DFT results

1. Mo2NaK3O8 (P-3m1): DFT (r2SCAN) electron effective mass 6.80 m0
2. NbCdLiO4 (Cmcm): DFT (r2SCAN) electron effective mass along c 0.47 m0, electron m* (∥ b) 0.87 m0, electron mass parallel to the a-axis 1.4 m0